{"formula": "amorphous InGaZnO4 quenched at 3 K/ps", "case": "Ga atom (neighbours O at 1.82, 1.84 and 1.96 Å; H at 1.72 and 1.76 Å; nearest metal Zn at 2.89 Å; 1.66 Å from the defect) at an O vacancy holding two H (charge 0; as two H on metals; the missing O was bonded to 2 In, 1 Ga and 1 Zn; nearest metals Ga at 1.7 Å, Zn at 2.0 Å, In at 2.2 Å, In at 2.6 Å and Zn at 3.3 Å)", "xc": "r²SCAN", "remark": "such values missed their lab check; a learned potential made the glass", "C_Q (e²qQ/h) of ⁷¹Ga [MHz]": -12.2, "asymmetry parameter η of the electric field gradient tensor": 0.84}